rev-vdW-DF2//r²SCAN+rVV10 predicts that the reaction Zr* + 4 F* + 2 CH3OH(g) → Zr vacancy + ZrF2(OCH3)2(g) + 2 HF(g) at a top Zr atom (originally bonded to 6 F; already out on the surface, 6.4 Å from its lattice site) on fluorinated monoclinic ZrO2(-111), with 18.0 F per nm² (in a rebuilt form of the surface, 1.33 nm² cell) (remark: r2SCAN+rVV10 missed its lab check on which materials etch; the surface has many rebuilt forms, and lower ones may exist; the surface is metastable, as it has a lower form) has an overall reaction energy, normalised to the number of atoms removed of 2.78 eV.
ωB97M-V//r²SCAN+rVV10 gives the reaction Zn* + 2 F* + 2 PMe3(g) → ZnF2(PMe3)2(g) at the added Zn atom (originally bonded to 5 F) on (110) ZnF2 with one additional ZnF2 unit (cell area 1.65 nm²) (remark: not checked against measurements) an overall reaction energy, normalised to the number of atoms removed of 0.57 eV.
r²SCAN+rVV10 gives the reaction Sn* + 4 F* + 2 Si(CH3)3(OCH3)(g) → Sn vacancy + SnF2(OCH3)2(g) + 2 SiF(CH3)3(g) at a top Sn atom (originally bonded to 6 F) on SnF4(001) (1.65 nm² cell) (remark: this method missed its lab check on which materials etch) an overall reaction energy, normalised to the number of atoms removed of 3.97 eV.
RPBE//r²SCAN+rVV10 predicts that the reaction La* + 3 Cl* + PF3(g) → La vacancy + LaCl3(PF3)(g) at a top La atom (originally bonded to 8 Cl) on (10-10) facet of LaCl3 (cell area 1.96 nm²) (remark: not checked against measurements) has an overall reaction energy, normalised to the number of atoms removed of 2.12 eV.
r²SCAN+rVV10 gives the reaction Fe* + 2 HCl(g) + PMe3(g) → FeCl2(PMe3)(g) + H2(g) at the added Fe atom (originally bonded to 4 Fe) on Fe(110) with a single adatom (cell area 1.44 nm²) (remark: not checked against measurements) an overall reaction energy, normalised to the number of atoms removed of -1.51 eV.
r²SCAN+rVV10 predicts that the reaction Y* + 3 HCl(g) + 2 N2H4(g) → Y vacancy holding 3 H + YCl3(N2H4)2(g) at a top Y atom (originally bonded to 5 O) on adsorbate-free Y2O3(111) (bixbyite) (cell area 1.94 nm²) (remark: not checked against measurements) has an overall reaction energy, normalised to the number of atoms removed of -3.20 eV.
r²SCAN+rVV10 gives the reaction Sc* + 3 F* + 3 HNMe2(g) → Sc vacancy + Sc(NMe2)3(g) + 3 HF(g) at a top Sc atom (originally bonded to 5 F) on 5-coordinated surface site of ScF3 (100) (cell area 1.62 nm²) (remark: this method missed its lab check on which materials etch; includes a rearrangement of the surface; the vacancy's form may be peculiar to r2SCAN+rVV10) an overall reaction energy, normalised to the number of atoms removed of 9.51 eV.
rev-vdW-DF2//r²SCAN+rVV10 predicts that the reaction Hf* + 4 F* + 2 SiI4(g) → Hf vacancy + HfF2I2(g) + 2 SiFI3(g) at a top Hf atom (originally bonded to 6 F) on amorphous HfOF2 (a-HfOF2) (cell area 1.39 nm²) (remark: r2SCAN+rVV10 missed its lab check on which materials etch; one site of one small amorphous model) has an overall reaction energy, normalised to the number of atoms removed of 1.98 eV.
RPBE//r²SCAN+rVV10 gives the reaction Ga* + 3 F* + 2 Ga(NMe2)3(g) → 3 GaF(NMe2)2(g) at the added Ga atom (originally bonded to 6 F) on (01-12) GaF3 with one additional GaF3 unit (cell area 2.01 nm²) (remark: r2SCAN+rVV10 missed its lab check on which materials etch) an overall reaction energy, normalised to the number of atoms removed of 0.10 eV.
rev-vdW-DF2//r²SCAN+rVV10 gives the reaction Cr* + 3 F* + 2 SiCl4(g) → Cr vacancy + CrFCl2(g) + 2 SiFCl3(g) at a top Cr atom (originally bonded to 5 F) on CrF3(01-12) at its fivefold site (1.27 nm² cell) (remark: r2SCAN+rVV10 missed its lab check on which materials etch; includes a rearrangement of the surface; its electronic state is in doubt) an overall reaction energy, normalised to the number of atoms removed of 3.61 eV.
RPBE//r²SCAN+rVV10 gives the reaction Zr* + 4 F* + 2 CO(g) → Zr vacancy + ZrF4(CO)2(g) at a top Zr atom (originally bonded to 6 F) on amorphous ZrF4 (a-ZrF4) (cell area 1.39 nm²) (remark: not checked against measurements; one site of one small amorphous model) an overall reaction energy, normalised to the number of atoms removed of 1.20 eV.
HSE06-D3(BJ)//r²SCAN+rVV10 gives the etch reaction SrF2(s) + 2 HNMe2(g) → Sr(NMe2)2(g) + 2 HF(g) of bulk solid SrF2 in Fm-3m (remark: only r2SCAN+rVV10 has a lab check's verdict) an overall reaction energy, normalised to the number of atoms removed of 7.85 eV.
rev-vdW-DF2//r²SCAN+rVV10 gives the etch reaction NiF2(s) + 2 HI(g) → NiI2(g) + 2 HF(g) of bulk solid NiF2 in P42/mnm (remark: only r2SCAN+rVV10 has a lab check's verdict) an overall reaction energy, normalised to the number of atoms removed of 0.78 eV.
HSE06-D3(BJ)//r²SCAN+rVV10 gives the etch reaction CdF2(s) + NH3(g) → CdF2(NH3)(g) of bulk solid CdF2 in Fm-3m (remark: only r2SCAN+rVV10 has a lab check's verdict) an overall reaction energy, normalised to the number of atoms removed of 2.17 eV.
ωB97M-V//r²SCAN+rVV10 predicts that the etch reaction AgCl(s) + TMEDA(g) → AgCl(TMEDA)(g) (TMEDA = tetramethylethylenediamine) of bulk solid AgCl in Fm-3m (remark: only r2SCAN+rVV10 has a lab check's verdict) has an overall reaction energy, normalised to the number of atoms removed of 0.80 eV.
r²SCAN+rVV10 gives the etch reaction CoO(s) + 2 CH3COOH(g) → Co(CH3COO)2(g) + H2O(g) of bulk solid CoO in Fm-3m (remark: another spin state is close in energy) an overall reaction energy, normalised to the number of atoms removed of 1.01 eV.
rev-vdW-DF2//r²SCAN+rVV10 gives the etch reaction BaF2(s) + 2 CH3OH(g) → Ba(OCH3)2(g) + 2 HF(g) of bulk solid BaF2 in Fm-3m (remark: only r2SCAN+rVV10 has a lab check's verdict) an overall reaction energy, normalised to the number of atoms removed of 5.15 eV.
HSE06-D3(BJ)//r²SCAN+rVV10 gives the reaction Al* + 3 F* + 2 Hacnac(g) → Al vacancy + AlF(acnac)2(g) + 2 HF(g) (acnac = 4-iminopent-2-en-2-olate) at a top Al atom (originally bonded to 5 F) on five-coordinate site of α-AlF3(01-12) (cell area 1.92 nm²) (remark: r2SCAN+rVV10 missed its lab check on which materials etch) an overall reaction energy, normalised to the number of atoms removed of 4.33 eV.
rev-vdW-DF2//r²SCAN+rVV10 predicts that the etch reaction LaF3(s) + 3 Hdmae(g) → La(dmae)3(g) + 3 HF(g) (dmae = 2-dimethylaminoethoxide) of bulk solid LaF3 in P-3c1 (remark: only r2SCAN+rVV10 has a lab check's verdict) has an overall reaction energy, normalised to the number of atoms removed of 4.55 eV.
RPBE//r²SCAN+rVV10 predicts that the etch reaction CuCl2(s) + CF3COOH(g) → CuCl(CF3COO)(g) + HCl(g) of bulk solid CuCl2 in C2/m (remark: only r2SCAN+rVV10 has a lab check's verdict) has an overall reaction energy, normalised to the number of atoms removed of 0.84 eV.
HSE06-D3(BJ)//r²SCAN+rVV10 predicts that the etch reaction MnCl2(s) + NH3(g) → MnCl(NH2)(g) + HCl(g) of bulk MnCl2 in R-3m (remark: only r2SCAN+rVV10 has a lab check's verdict) has an overall reaction energy, normalised to the number of atoms removed of 3.76 eV.
ωB97M-V//r²SCAN+rVV10 gives the reaction Zr* + 4 F* + 3 H2O(g) → Zr vacancy + ZrF(OH)3(g) + 3 HF(g) at a top Zr atom (originally bonded to 6 F) on beta-ZrF4 (100) (cell area 1.54 nm²) (remark: r2SCAN+rVV10 missed its lab check on which materials etch) an overall reaction energy, normalised to the number of atoms removed of 5.08 eV.
r²SCAN+rVV10 predicts that the etch reaction PdCl2(s) + 2 H2O(g) → Pd(OH)2(g) + 2 HCl(g) of bulk solid PdCl2 in Pnnm has an overall reaction energy, normalised to the number of atoms removed of 4.71 eV.
ωB97M-V//r²SCAN+rVV10 gives the reaction Pb* + 2 F* + 2 H2(g) → Pb vacancy + PbH2(g) + 2 HF(g) at a top Pb atom (originally bonded to 7 F) on beta-PbF2 (111) (cell area 1.35 nm²) (remark: r2SCAN+rVV10 missed its lab check on which materials etch; may include a rearrangement of the surface; the vacancy's form may be peculiar to r2SCAN+rVV10) an overall reaction energy, normalised to the number of atoms removed of 4.80 eV.